DFT results

* Ag3Al4 [R-3m]: r²SCAN electronic density of states near the Fermi level (within about 0.2 eV) 0.318 states/eV per atom
* monoclinic LaHfNbN3 [P2_1/m, No. 11], (100) face, 5.6-Å-thick slab: PBEsol electronic density of states near the Fermi level (within about 0.2 eV) 0.487 states/eV per atom
* TaSn [P213], (001) surface, 13.5 Å film: optB88-vdW electronic density of states near the Fermi level (within about 0.2 eV) 0.520 states/eV per atom
* tetragonal Pt8Sn [I4/mmm, No. 139], (001) face, 5.9-Å-thick slab: PBEsol electronic density of states near the Fermi level (within about 0.2 eV) 1.165 states/eV per atom